DFT results

| Formula | System | Method | Remark | min eig(P_ij), elastic dipole tensor, q = +2, E_F − E_VBM = 0 (positive for expansion) [eV] | Intermediate principal value of the elastic dipole tensor (positive = expansive) for charge state +2, Fermi level at the VBM [eV] | Largest principal elastic dipole component, q = +2, Fermi level referenced to and set at the VBM (positive sign for lattice dilation) [eV] |
|---|---|---|---|---|---|---|
| hexagonal La₂O₃ | substitutional hafnium impurity at the lanthanum site adjacent to a vacant oxygen site, global-minimum configuration found for each charge state | hybrid DFT (HSE06) | the supercell may bias an open shell's anisotropy; not checked against measurements | -11.5 | -11.4 | -1.4 |